Formula & Space group & System & Theory & Remark & Highest optical phonon frequency at Γ [cm^-1] \\
\hline
half-Heusler PtHfGe & F$\bar{4}$3m, cubic & uniaxial strain ε = +2.4% along [001] & r²SCAN & without LO-TO splitting & 181 \\